First-principles data

| crystal | space group | case | method | result | experiment |
|---|---|---|---|---|---|
| BaGa4O7 (barium gallium oxide) | Pnma, No. 62 | - | HSE | calculated bandgap energy 4.58 eV | - |
| Ti4CN | P21/c | - | r²SCAN | bulk modulus B 205 GPa | - |
| LaHfPd6 intermetallic | Fm-3m, No. 225 | (100) facet | r²SCAN | vacuum work function 4.08 eV | - |
| ZrFe6Ge6 (zirconium iron germanide) | P6/mmm, No. 191 | - | r2SCAN+DMFT at 600 K with a fixed double counting, paramagnetic, from the conductivity under 0.5 eV | DMFT plasma energy from the partial conductivity sum rule with a cutoff of 0.5 eV 3.92 eV | - |
| strontium azide | Fddd, No. 70 | - | HSE | calculated direct band gap 5.00 eV; density 2.67 g/cm3; signed distance to the hull of all other phases (positive above) 103 meV per atom | density = 2.73 g/cm³ |
| V2Al intermetallic | I4/mmm, No. 139 | - | r²SCAN | modulus of rigidity (G) 90 GPa; Young's modulus E 218 GPa | - |
| Y2Mo3Si4 (yttrium molybdenum silicide) | P2_1/c, No. 14 | (110) facet | r²SCAN | vacuum work function 2.81 eV | - |
| Cu2S3SiTeZn | Cm, No. 8 | - | HSE | calculated bandgap energy 1.86 eV | - |
| GeLa4S3 | I4/mmm, No. 139 | - | isotropic Eliashberg theory in r2SCAN | r2SCAN-based isotropic Migdal–Eliashberg critical temperature corrected for spin-orbit interaction where applicable 0.0 K | - |
| Mg5STe4 | I-4, No. 82 | (120) facet | r2SCAN+rVV10 | surface energy γ 0.51 J m-2 | - |
| MgInGaTe4 (magnesium indium gallium telluride) | I-4, No. 82 | temperature: 300 | Boltzmann equation in r2SCAN | κ_l,avg (300 K, phonon BTE, r2SCAN) 4.79 W/m·K; minimum over directions of the r2SCAN lattice thermal conductivity (LTC) at room temperature 3.14 W/m·K; κ_ph anisotropy (most conductive over least conductive direction) at room temperature in r2SCAN 1.79; mean phonon Γ/ω (r2SCAN, 300 K) 0.9 %; off-diagonal share of the lattice thermal conductivity at room temperature from r2SCAN Boltzmann transport 1.00 % | - |
| SrPtIn4 intermetallic | Cmcm, No. 63 | (100) facet | r²SCAN | vacuum work function 3.87 eV | - |
| fergusonite LaNbO4 | C2/c | - | Boltzmann equation in r2SCAN | relative coherence contribution to the lattice thermal conductivity at room temperature (r2SCAN) 15.6 %; max-to-min anisotropy ratio of the phonon thermal conductivity at room temperature from r²SCAN BTE calculations 1.46; κ_lat along the lowest-conductivity axis (T = 300 K, BTE, r²SCAN) 2.34 W/m·K; mean phonon Γ/ω (r2SCAN, 300 K) 3.3 %; κ_l,avg (300 K, phonon BTE, r2SCAN) 2.84 W/m·K | - |
| Mn2Co3Si (manganese cobalt silicide) | P-3m1, No. 164 | - | r²SCAN | site magnetic moment (max.) 3.05 μ_B; magnetization 1.58 T; absolute value of the spin polarization at E_F 100 %; magnetic energy difference ΔE = E_other − E_FM (lowest-energy other order) 75 meV per magnetic atom | - |
| MgAlO(BO3) | Pnma | - | HSE | calculated bandgap energy 6.46 eV | - |
| LaMgAg intermetallic | P-62m, No. 189 | - | r²SCAN | modulus of rigidity (G) 14 GPa; Young's modulus E 38 GPa | - |